According to HSE06@PBE, a free-standing 2D crystal of GeAsSe has an electron affinity of 3.61 eV.
According to DFT (PBEsol), a (11-20)-oriented InScY2N4 surface in R3m, #160 (d_slab = 5.0 Å) has an electron affinity of 2.96 eV.
According to HSE06 hybrid DFT, the Fe(Mo) defect in a sheet of MoSe2 (25% Fe doping) (remark: doubtful: the k-points may have missed a band edge, or a crossing of bands) has an electron affinity of 4.98 eV.
At the WC level, a free-standing 2D crystal of CdCl2-type CoCl2 in R-3m, #166 (2L) shows an electron affinity of 6.01 eV.
At the HSE06@PBE level, a (110)-oriented GaLiO2 surface in P4/mmm, #123 (d_slab = 6.4 Å) shows an electron affinity of 4.93 eV.
According to DFT (PBE), a (11-20)-oriented ferroelectric NbLiO3 surface (d_slab = 10.1 Å) has an electron affinity of 3.78 eV. Experimentally, NbLiO3 (R3c) has an electron affinity of 1.5 eV.
At the DFT (PBEsol) level, a (11-20)-oriented ordered In0.5Ga0.5P surface in P3m1, #156 (d_slab = 6.0 Å) shows an electron affinity of 4.51 eV.
At the DFT-LDA level, the neutral v(Se) defect in a sheet of WSSe (supercell of 36 atoms at an in-plane biaxial strain of -1%) (remark: doubtful) shows an electron affinity of 4.14 eV.
At the DFT (PBE) level, a (010)-oriented TiO2-II surface (d_slab = 8.4 Å) shows an electron affinity of 4.52 eV. Experiment gives TiO2 (rutile, P42/mnm) an electron affinity of 3.9 eV (approximate).
According to HSEsol, the (010) surface of In2ScAlN4 in Cm (5.2 Å film) has an electron affinity of 3.61 eV.
At the HSE06 hybrid DFT level, a (11-20)-oriented ordered HgSe0.5Te0.5 surface in P3m1, #156 (d_slab = 4.5 Å) shows an electron affinity of 3.48 eV.
According to HSE06 hybrid DFT, a (010)-oriented Ge2SiC3 surface in Cm, #8 (d_slab = 9.6 Å) has an electron affinity of 4.45 eV.
At the PBE+D3(BJ) level, a sheet of As2S3 in P-1 (1 layer) shows an electron affinity of 3.45 eV.
According to revPBE, a (100)-oriented ordered AlP0.8As0.2 surface in I-4, #82 (d_slab = 13.2 Å) has an electron affinity of 4.48 eV.
At the DFT (PBEsol) level, a free-standing 2D crystal of Ga3AlIn2Se4S2 (remark: doubtful) shows an electron affinity of 3.91 eV.
According to PBE+D3(BJ), a (001)-oriented AlLiO2 surface in P4_12_12, #92 (d_slab = 4.7 Å) has an electron affinity of 2.56 eV.